Computed values

Within PBEsol (partly with r2SCAN force constants) + T-matrix and Boltzmann transport, Ag on Ga's site in ZnInGaO4 [R3m] (ordered model, neutral, averaged over directions) (remark: the same calculation in r2SCAN missed its lab check; the real, disordered material conducts heat much less well) is found to have a defect concentration giving ΔκL/κL,0 = −10% at room temperature of 3.6e+19 cm^-3.
Rh substituting for C (Rh(C)) in 4H-SiC (4H phase, Rh displaced from the quasi-cubic C site on relaxation, -1 charge state, without phonon-electron scattering, isotropic average) was studied in HSE06 (partly with r2SCAN force constants) + T-matrix and Boltzmann transport (remark: the same calculation in r2SCAN missed its lab check on dopants that give free carriers; the defect's scattering is probably a little low; from a small supercell, whose images affect the defect strongly), where its defect concentration giving ΔκL/κL,0 = −10% at room temperature equals 1e+18 cm^-3 and its defect concentration giving ΔκL/κL,0 = −50% at room temperature equals 2.8e+19 cm^-3.